Computed values

1. AlGaIr2 (space group P4/mmm): PET-OMAD-S (machine-learned potential) cell volume per atom 13.5 Å3/atom
2. Mo3TaTi2 (space group Cmmm): TM DOS within ~0.2 eV of EF 1.513 states/eV per atom